With EAM (force field), we obtain for AlAg [P-3m1] (4 + 4 superlattice) a Hill shear modulus of 26.26 GPa, an E_Hill of 71.97 GPa, a ν_VRH of 0.370, a polycrystalline longitudinal sound velocity of 4.405 km/s, a S-wave velocity of the polycrystalline material of 2.000 km/s and a Debye temperature from elastic constants of 260.8 K.
With HSE06 hybrid DFT, we obtain for B19 TiAu [Pmma, no. 51] (remark: doubtful) a formation energy of -0.5 eV/atom.
Calculations on Co1 Ni1 Pt2 [Pmmm, no. 47] ((4,4) superlattice) with DFT (PBEsol) yield a DOS within ~0.4 eV of EF of 1.330 states/eV per atom, a spin polarization near EF of -41.62 % and a maximum spin magnetic moment on a single atom of 1.841 μB.
Calculations on germanium diselenide (GeSe₂) [P2₁/c, no. 14] with HSE06+D3 yield a mean bond length at the Se site for 2-fold coordination of 2.363 Å.